{"compound": "Ca3Si8P14", "space_group": "P21/c", "method": "r²SCAN", "ΔHf [eV/atom]": -0.49}
{"compound": "Ba8Bi15NbO48", "space_group": "P312", "method": "r²SCAN", "ΔHf [eV/atom]": -1.59}
{"compound": "Sc5Hf5Si6", "space_group": "Amm2", "method": "r²SCAN", "ΔHf [eV/atom]": -0.77}
{"compound": "Ti(SO3)2", "space_group": "Pa-3", "system": "no spin", "method": "HSE06", "ΔHf [eV/atom]": -1.78}